Simulation summary

According to transition-state theory on r2SCAN+rVV10, the reaction iPrOH → OiPr* + H* (by O-H scission, opening one of the surface's Si-O bonds; iPrOH = isopropanol) on model SiOCH: methylated a-SiO2, 2.8 Si-CH3 nm⁻², 1.4 OH nm⁻² (A = 1.45 nm², P = 10 Pa) (remark: this method missed its lab check on sticking probabilities; one patch of a glass that a learned potential made; the product can fall back, so it assumes a further step that takes 1 s; the slab may have a lower form; with estimated vibrations) has a log10 of net reaction events per site per second at 150 °C, disregarding competing reactions of -12.9, a log10 of net reaction events per site per second at 250 °C, disregarding competing reactions of -13.2, a log10 of net reaction events per site per second at 350 °C, disregarding competing reactions of -13.4 and a log10 of net reaction events per site per second at 450 °C, disregarding competing reactions of -13.5. According to transition-state theory on rev-vdW-DF2//r2SCAN+rVV10, the reaction SiH(NMe2)3 → Si(NMe2)3* + H* (SiH(NMe2)3 = tris(dimethylamino)silane) at a full inhibitor layer of (dimethylamino)trimethylsilane (bound by SiMe3(NMe2) → SiC5H14N* + ½ H2; 2.0 per nm²), less one molecule per cell, on pristine W(110) (A = 1.48 nm², P = 10 Pa) (remark: not checked against measurements; from a constrained structure, not a true saddle; with estimated vibrations) has a log10 of net reaction events per site per second at 150 °C, disregarding competing reactions of 4.3, a log10 of net reaction events per site per second at 250 °C, disregarding competing reactions of 4.3 and a log10 of net reaction events per site per second at 350 °C, disregarding competing reactions of 4.2. At the transition-state theory on optB88-vdW//r2SCAN+rVV10 level, the reaction C3H9OSi* + H* → C3H10OSi at a full inhibitor layer of methoxytrimethylsilane (bound by SiMe3(OMe) + H* → SiC3H9* + CH4O; 2.5 per nm²) on a-HfO2 (6.7 OH/nm²) (supercell area of 1.19 nm²) (remark: r2SCAN+rVV10 missed its lab check on layers' densities and losses; one patch of a glass that a learned potential made) shows a log10 of net reaction events per site per second at 150 °C, disregarding competing reactions of -7.5, a log10 of net reaction events per site per second at 250 °C, disregarding competing reactions of -2.6, a log10 of net reaction events per site per second at 350 °C, disregarding competing reactions of 0.7 and a log10 of net reaction events per site per second at 450 °C, disregarding competing reactions of 3.1. At the transition-state theory on optB88-vdW//r2SCAN+rVV10 level, the reaction O-H* + AlMe3 → O-AlMe2* + CH4 (AlMe3 = trimethylaluminium) at a full inhibitor layer of bis(dimethylamino)dimethylsilane (bound by SiMe2(NMe2)2 + H* → SiC4H12N* + C2H7N; 1.8 per nm²) on a-Al2O3 (7.2 OH/nm²) (A = 1.11 nm², P = 10 Pa) (remark: not checked against measurements; one patch of a glass that a learned potential made; the slab has a lower form; with estimated vibrations) shows a log10 of net reaction events per site per second at 150 °C, disregarding competing reactions of 0.1, a log10 of net reaction events per site per second at 250 °C, disregarding competing reactions of 2.5 and a log10 of net reaction events per site per second at 350 °C, disregarding competing reactions of 2.3. According to transition-state theory on optB88-vdW//r2SCAN+rVV10, the reaction Hf(OtBu)4 → Hf(OtBu)3* + OtBu* (Hf(OtBu)4 = tetrakis(tert-butoxo)hafnium) at a full inhibitor layer of acetic acid (bound by AcOH → C2H3O2* + ½ H2; 7.6 per nm²), less one molecule per cell, on pristine Ru(0001) (A = 1.57 nm², P = 10 Pa) (remark: not checked against measurements; from a constrained structure, not a true saddle; the final products' energy is unknown; with estimated vibrations) has a log10 of net reaction events per site per second at 150 °C, disregarding competing reactions of -38.7, a log10 of net reaction events per site per second at 250 °C, disregarding competing reactions of -32.3 and a log10 of net reaction events per site per second at 350 °C, disregarding competing reactions of -27.9. At the transition-state theory on HSE06-D3(BJ)//r2SCAN+rVV10 level, the reaction [C6H5S]* + MoCl5 → Cl* + [C6H5S]MoCl4 at a full inhibitor layer of benzenethiol (bound by PhSH + NH2* → C6H5S* + NH3; 3.4 per nm²) on amorphous Si3N4 with 4.3 NH2 and 4.3 NH per nm² (1.16 nm² cell, gas at 10 Pa) (remark: not checked against measurements; from a constrained structure, not a true saddle; its edge-sharing tetrahedra may be unusually reactive; one patch of a glass that a learned potential made; the slab has a lower form; with estimated vibrations) shows a log10 of net reaction events per site per second at 250 °C, disregarding competing reactions of -9.7, a log10 of net reaction events per site per second at 400 °C, disregarding competing reactions of -8.0 and a log10 of net reaction events per site per second at 550 °C, disregarding competing reactions of -6.9. At the transition-state theory on r2SCAN+rVV10 level, the reaction [C2H5O]* + MoF6 → F* + [C2H5O]MoF5 at a full inhibitor layer of ethanol (bound by EtOH → C2H5O* + ½ H2; 6.7 per nm²) on pristine TiN(100) (A = 1.78 nm², P = 10 Pa) (remark: not checked against measurements; each molecule is taken to wait as the bound ion; from a constrained structure, not a true saddle; its electronic state is in doubt; other bonds change too; the adsorbed precursor is ionized, so this holds only at about one per cell; with estimated vibrations) shows a log10 of net reaction events per site per second at 250 °C, disregarding competing reactions of 1.9, a log10 of net reaction events per site per second at 400 °C, disregarding competing reactions of 3.3 and a log10 of net reaction events per site per second at 550 °C, disregarding competing reactions of 2.7. According to transition-state theory on r2SCAN+rVV10, the reaction HfCp2Cl2 → Hf(C5H5)2Cl* + Cl* (HfCp2Cl2 = dichlorobis(cyclopentadienyl)hafnium) at a full inhibitor layer of aniline (bound by aniline → C6H6N* + ½ H2; 5.4 per nm²), less one molecule per cell, on pristine Cu(111) (A = 1.48 nm², P = 10 Pa) (remark: not checked against measurements; a product has no bond to the surface, and might desorb; a surface atom is drawn up, over an unknown barrier; from a constrained structure, not a true saddle; the product can fall back, so it assumes a further step that takes 1 s; with estimated vibrations) has a log10 of net reaction events per site per second at 150 °C, disregarding competing reactions of -32.1, a log10 of net reaction events per site per second at 250 °C, disregarding competing reactions of -28.5 and a log10 of net reaction events per site per second at 350 °C, disregarding competing reactions of -26.1.